DFT results

At the r²SCAN level, L12 Fe3Al [Pm-3m] shows a volumetric mass density of 6.68 g/cm³, a crystal binding energy relative to isolated atoms of 4.57 eV/atom and a density of states at the Fermi level of 0.38 per eV per atom. When Fe3Al (DO3, Fm-3m) is measured, the density is 6720 kg/m³ (nominal Fe3Al, alloy listed with about 2.5 wt% Cr and 1 wt% Nb).

At the r²SCAN level, Sc<sub>3</sub>Dy<sub>2</sub>S<sub>6</sub> [No. 15] shows a volumetric mass density of 4.79 g/cm³, an energy relative to competing phases of 2 meV atom⁻¹ and a density of states at the Fermi level of 0.42 per eV per atom.

According to r2SCAN+rVV10, CsBr<sub>4</sub>Cl [No. 63] has a volumetric mass density of 3.75 g/cm³, an energy relative to competing phases of 24 meV atom⁻¹ and a crystal binding energy relative to isolated atoms of 2.13 eV/atom.

According to r²SCAN, 3R-InCuO<sub>2</sub> has a volumetric mass density of 6.39 g/cm³, an energy relative to competing phases of 17 meV atom⁻¹ and a crystal binding energy relative to isolated atoms of 4.32 eV/atom.

At the r2SCAN+rVV10 level, ScNaSe<sub>2</sub> [No. 156] shows a volumetric mass density of 3.73 g/cm³, an energy relative to competing phases of 99 meV atom⁻¹ and a crystal binding energy relative to isolated atoms of 4.44 eV/atom.

According to r²SCAN, RbZnSb2 [P21/c] has a volumetric mass density of 4.67 g/cm³, an energy relative to competing phases of 66 meV atom⁻¹ and a crystal binding energy relative to isolated atoms of 2.15 eV/atom.

According to GGA-PBEsol, PON [No. 9] has a volumetric mass density of 2.66 g/cm³.

According to r2SCAN+rVV10, Bi<sub>2</sub>Cd<sub>4</sub>RbAs [No. 166] has a volumetric mass density of 6.90 g/cm³, an energy relative to competing phases of 59 meV atom⁻¹, a crystal binding energy relative to isolated atoms of 1.96 eV/atom and a density of states at the Fermi level of 0.22 per eV per atom.

At the r²SCAN level, InTcTi<sub>2</sub> [No. 123] shows a volumetric mass density of 7.62 g/cm³, an energy relative to competing phases of -13 meV atom⁻¹, a crystal binding energy relative to isolated atoms of 4.97 eV/atom and a density of states at the Fermi level of 0.33 per eV per atom.

At the r²SCAN level, CaIrP [P213] shows a volumetric mass density of 7.40 g/cm³, an energy relative to competing phases of -92 meV atom⁻¹, a crystal binding energy relative to isolated atoms of 5.33 eV/atom and a density of states at the Fermi level of 0.19 per eV per atom.

According to r²SCAN, Li<sub>2</sub>K<sub>2</sub>GeSe<sub>4</sub> [No. 21] has a volumetric mass density of 3.44 g/cm³, an energy relative to competing phases of 23 meV atom⁻¹ and a crystal binding energy relative to isolated atoms of 3.23 eV/atom.

At the r2SCAN+rVV10 level, Nd3Bi7 [Cmmm] shows a volumetric mass density of 10.27 g/cm³, an energy relative to competing phases of 75 meV atom⁻¹ and a density of states at the Fermi level of 0.57 per eV per atom.

At the r²SCAN level, AlNaSi [No. 129] shows a volumetric mass density of 2.10 g/cm³ and a density of states at the Fermi level of 0.12 per eV per atom.

According to r2SCAN+rVV10, BeSb<sub>2</sub> [No. 141] has a volumetric mass density of 5.42 g/cm³, a crystal binding energy relative to isolated atoms of 3.15 eV/atom and a density of states at the Fermi level of 0.028 per eV per atom.

At the r²SCAN level, Bi<sub>2</sub>Sr [No. 63] shows a volumetric mass density of 8.20 g/cm³, an energy relative to competing phases of 8 meV atom⁻¹, a crystal binding energy relative to isolated atoms of 2.82 eV/atom and a density of states at the Fermi level of 0.29 per eV per atom.

According to GGA-PBE, Be<sub>3</sub>Tc [No. 221] has a volumetric mass density of 5.39 g/cm³, an energy relative to competing phases of 57 meV atom⁻¹, a crystal binding energy relative to isolated atoms of 4.77 eV/atom and a density of states at the Fermi level of 0.66 per eV per atom.